Computed values

Within r2SCAN, Ta₂Al₃ (C2/m, No. 12) is found to have a compression modulus of 151 GPa.
Mg5Se4S (R-3m) was studied in r²SCAN+rVV10, where its compression modulus equals 70 GPa.